compound & space group & case & method & strong optical absorption onset E$_{onset}$ at 10 μm⁻¹ [eV] & reflectance R at λ = 589 nm [%] & real refractive index (589 nm) & extinction coefficient k at 589 nm & real refractive index (193 nm) & extinction coefficient k at 193 nm & experiment \\
\hline
Cs$_4$Cu$_2$PBi & Amm2 & - & r2SCAN meta-GGA & 1.821 & 31.06 & 3.304 & 0.802 & 1.054 & 1.061 & - \\
AlHg$_2$CuTe$_4$ & Pmn2$_1$ & ε = -3% along [100], all other strain components zero & evGW@r2SCAN & 2.032 & 36.09 & 3.911 & 0.600 & 1.540 & 2.191 & - \\
TaLu$_2$LaO$_7$ & Cmcm & biaxial ε$_∥$ = -0.75%, (001) plane & r2SCAN meta-GGA & 4.772 & 13.59 & 2.168 & 0.000 & 2.491 & 0.896 & - \\
reidite (ZrSiO$_4$) & I4$_1$/a & - & r2SCAN meta-GGA & 4.930 & 12.23 & 2.075 & 0.000 & 2.618 & 0.525 & ZrSiO4 (zircon, I41/amd): refractive index = 1.95 (average value) \\
CdZn3O4 & R-3m & +1% biaxial strain in the (0001) plane & r2SCAN meta-GGA & 2.906 & 17.98 & 2.468 & 0.095 & 2.060 & 0.827 & - \\
CaIrO3-type MgSiO$_3$ & - & - & LC-ωPBE & 13.79 & 4.546 & 1.542 & 0.000 & 1.582 & 0.000 & MgSiO3 (enstatite): refractive index = 1.66 (at 589 nm, single listed value) \\
AlInIr$_2$Ti$_2$Mg$_2$ & P-4m2 & biaxial ε$_∥$ = -1%, (001) plane & HSEsol & 1.857 & 53.37 & 6.065 & 1.452 & 1.706 & 2.767 & - \\
Xe & Im-3m & - & DFT-LDA & 6.729 & 7.491 & 1.754 & 0.000 & 2.257 & 0.119 & Xe (solid, Fm-3m): refractive index = 1.49 (at 488 nm, 60 K) \\